According to GGA-PBEsol, the point defect Nb_{Bi} in SrBi2O6 in P-31m (16.7% Nb) has a median energy of the optical transitions of 6.921 eV. According to HISS, a CsRbCd2P2(11-20) slab in P-3m1 (8.8 Å film) has a computed smallest direct gap of 1.849 eV. At the r2SCAN meta-GGA level, a two-dimensional structure of In2Ga2S3Te3 (remark: doubtful) shows an electron affinity of 4.75 eV. At the rSCAN level, YTiIr2Al in I-4m2 shows a density of states within about 0.4 eV of the Fermi level of 0.692 states/eV per atom. According to HSE06 hybrid DFT, a V2IrTe6(100) slab in C2/m (9.6 Å film) has a density of states within about 0.2 eV of the Fermi level of 0.318 states/eV per atom, a spin polarisation near the Fermi level of -81.01 % and a largest spin moment on one atom of 2.490 μB. At the HSE06@PBE level, a Zn3SSeTe(100) slab in Imm2 (4.0 Å film) shows a computed smallest direct gap of 2.820 eV. According to HSE06 hybrid DFT, Ag2FeSnSeS3 in Pmn2_1 (remark: not the ground state) has a net magnetic moment of 0.50 μB per atom. According to HSE06 hybrid DFT, the (110) surface of MoIr3Al2 in P4/mmm (6.1 Å film) has a work function of 4.85 eV. According to rVV10+U+SOC, a GdVO3(100) slab in Pnma (8.4 Å film) (remark: not the ground state) has a net magnetic moment of 1.66 μB per atom. According to HSE06 hybrid DFT, a neutral Te vacancy (site 2 of 4) in Pb2SnSeTe2 in P1 (24-atom cell) has a computed gap between filled and empty levels of 0.096 eV. According to optB88-vdW, the point defect W_{V} in VRh in P4/mmm (1 in 16) (remark: doubtful: it includes the strain energy of another functional's geometry) has a substitution energy of 0.47 eV. At the HSE06 hybrid DFT level, a BaPt4Al4(101) slab in I4/m (8.2 Å film) (remark: doubtful) shows a density of states within about 0.2 eV of the Fermi level of 0.327 states/eV per atom. According to HSE06 hybrid DFT, YZrCo2 in P4/mmm has a density of states within about 0.2 eV of the Fermi level of 0.379 states/eV per atom, a spin polarisation near the Fermi level of 31.49 % and a largest spin moment on one atom of 1.536 μB. At the SG4 level, the point defect H_{i}⁰ in Ta6CoSn2 in P31m (27-atom cell, from the pure elements) (remark: doubtful: it includes the strain energy of another functional's geometry) shows a formation energy of -0.19 eV. At the MACE-MPA-0 (machine-learned potential) level, a NaCl-type GaTe(110) slab (6.1 Å film) shows a surface energy of 0.35 J/m². According to HSE06 hybrid DFT, a HgZnSSe(110) slab in P222_1 (12.2 Å film) has an electron affinity of 4.26 eV. According to vdW-DF-cx, the point defect Pt_{S} in β-SO3 in P2_1/c (12.5% Pt) has a net spin moment of the cell of 2.002 μB and a largest spin moment on one atom of 0.596 μB. At the SOGGA level, Mg2AgPd3Al4 in P1 shows a volume of 16.0 Å³ per atom. At the r2SCAN meta-GGA level, Ge substituting for As in Cu3AsS4 in P-43m (1 in 4) shows a density of states within about 0.4 eV of the Fermi level of 0.383 states/eV per atom. According to GFN1-xTB (tight binding), the point defect V_{Se}⁰ (site 3 of 7) in TaW3SSe7 in Cm (24-atom cell) has a density of states within about 0.4 eV of the Fermi level of 0.103 states/eV per atom. At the DFT-LDA level, Mg4Pd5Au4 in P-1 shows a density of states within about 0.4 eV of the Fermi level of 0.345 states/eV per atom. According to vdW-DF-C09, Sr2Ca2SO3 in Imm2 has a mean electron effective mass of 0.47 electron masses. According to HISS, a Mg2Cd3Se2Te3(100) slab in Imm2 (6.7 Å film) (remark: doubtful: the cells may differ in a second way, such as a distortion that only some of them made, so their differences needn't come from the stated change) has an ionization potential of 6.11 eV. According to r2SCAN meta-GGA, PtTe2 in Pnma (remark: doubtful: it includes the strain energy of another functional's geometry) has a formation energy of -0.37 eV per atom. Measurements on PtTe2 (P-3m1) find a formation enthalpy of -14 kcal/mol (298 K). According to DFT-LDA, a CsAlTe2(101) slab in I4/mcm (13.9 Å film) (remark: doubtful: it includes the strain energy of another functional's geometry) has a surface energy of 0.34 J/m². According to GGA-PBEsol, the point defect As_{i}⁰ in CoPd5As in P4/mmm (28-atom cell, from the pure elements) has a formation energy of 0.06 eV. According to r2SCAN meta-GGA, the point defect Ta_{Sc} in Sc2C in P-3m1 (1 in 18) has a density of states within about 0.4 eV of the Fermi level of 0.763 states/eV per atom. At the r2SCAN+D3(BJ) level, BaSr2V3O9 in P-3m1 (remark: doubtful: it includes the strain energy of another functional's geometry) shows an energy of mixing from BaVO3 and SrVO3 in the Pm-3m structure of 12.43 meV/atom. At the GGA-PBEsol level, a CdHg2SeTe2(010) slab in Cmc2_1 (3.9 Å film) shows a surface energy of 0.18 J/m². According to MACE-MPA-0 (machine-learned potential), the point defect As_{Te} in KHgTlTe in F-43m (1 in 8) has a substitution energy of 1.49 eV. According to GGA-PBEsol, the (100) surface of AgCuAu2Sn2 in Immm (7.9 Å film) has a work function of 4.44 eV. At the GGA-PBEsol level, the (100) surface of WPtNi in I4mm (4.1 Å film) shows a density of states within about 0.2 eV of the Fermi level of 1.266 states/eV per atom.